DFT results

HfSiO4 (space group R-3m) by hybrid DFT (HSE06) => calculated minimum direct band gap 5.326 eV